DFT results

HSE gives interstitial C near the interfaces of SiO2 on 4H-SiC(0001) and (000-1) (0.6 Å into the amorphous SiO2 from interface 2, the C face, (000-1), of 4H-SiC against SiO2, bonded to 1 C + 2 O at charge +2, bonded to 1 C + 1 H + 1 O + 1 Si at charge -2) (remark: one site in one model; one charge is only metastable; includes a wider rearrangement of the stack; the defect moves or rebonds away from this site; this method missed its lab check) a defect level (-1/-2) above EV of 4H-SiC of 3.67 eV, a depth of the -1/-2 charge transition level below the conduction band edge of 4H-SiC of -0.54 eV, an Et − Ev (-1/-2), a-SiO2 of 5.99 eV and an E_CBM(a-SiO2) − ε(-1/-2) of 1.48 eV.